Formula & Symmetry & System & Functional & Substitution energy [eV] \\
\hline
cadmium telluride (CdTe) & C2 & Al at the Cd position (Al$_{\mathrm{Cd}}$) (site 2 of 2), -1.5% (10$\bar{1}$0) epitaxial strain, dopant fraction 1/12 & PBE & 0.8 \\